According to AM05, Sn3Ge2 (Imm2) has an electronic density of states near the Fermi level (within about 0.4 eV) of 0.104 states/eV per atom.